We ran RPBE//r²SCAN+rVV10 on the reaction Hf(CF3COO)4* → Hf vacancy + Hf(CF3COO)4(g) at a top Hf atom (originally bonded to 6 F; already out on the surface, 6.3 Å from its lattice site) on fluorinated monoclinic HfO2(-111), with 18.3 F per nm² (in a rebuilt form of the surface, 1.31 nm² cell) (remark: not checked against measurements; crowded by its periodic images; includes a rearrangement of the surface; the surface has many rebuilt forms, and lower ones may exist; the surface is metastable, as it has a lower form) and found that its desorption energy (E$_{des}$) of the etch product is -0.11 eV.
When the reaction Al(OH)* + 2 F* → Al vacancy + AlF2(OH)(g) at a top Al atom (originally bonded to 3 F and 3 O) on fluorinated α-Al2O3(0001), with 10.2 F per nm² (in a rebuilt form of the surface, 1.37 nm² cell) is calculated with HSE06-D3(BJ)//r²SCAN+rVV10 (remark: not checked against measurements; the surface has many rebuilt forms, and lower ones may exist), the desorption energy (E$_{des}$) of the etch product is 5.23 eV.
We ran HSE06-D3(BJ)//r²SCAN+rVV10 on the reaction Al(NH3)* + 3 F* → Al vacancy + AlF3(NH3)(g) at a top Al atom (originally bonded to 6 F) on α-AlF$_3$(01$\bar{1}$2) at its sixfold-coordinated site (lateral cell area of 1.92 nm²) (remark: not checked against measurements; a state may be metastable) and found that its desorption energy (E$_{des}$) of the etch product is 5.27 eV.
When the reaction Zn(Me2amd)* + F* → ZnF(Me2amd)(g) (Me2amd = N,N'-dimethylacetamidinate) at the added Zn atom (originally bonded to 5 F) on ZnF2(110) with one added ZnF2 unit (1.65 nm² cell) is calculated with HSE06-D3(BJ)//r²SCAN+rVV10 (remark: not checked against measurements), the desorption energy (E$_{des}$) of the etch product is 2.45 eV.